MS1 run on chalcopyrite As2CdGe, sodium incorporated on the germanium sublattice (Na_Ge), 1 in 8 finished: calculated gap between filled and empty levels = 0.000 eV
DFT-HSE06 run on Gd2SiO5 (space group P21/c), Nd substituting for Gd (9-fold site), 1 in 8 finished: calculated gap between filled and empty levels = 5.813 eV, net spin moment of the cell = 52 μB, largest spin moment on one atom = 6.848 μB
DFT-HSE06 run on ordered Cd0.25Zn0.75Se (space group Amm2), antimony incorporated on the selenium sublattice (Sb_Se) (next to 2 Cd and 2 Zn), 1 in 16 finished: calculated gap between filled and empty levels = 0.598 eV, net spin moment of the cell = 1 μB, largest spin moment on one atom = 0.263 μB
vdW-DF-cx run on beta-HgS (space group F-43m) finished: calculated gap between filled and empty levels = 0.000 eV